1. cubic TaIrGe (F-43m): rSCAN harmonic mean of the directional hole effective masses 0.650 m_0
2. tetragonal LaRh2B2O (I4/mmm), applied [110]–[001] shear of +4.5%: PET-MAD-S 1.6 (machine-learned potential) lowest zone-centre optic mode frequency (negative when imaginary) 99.85 cm^-1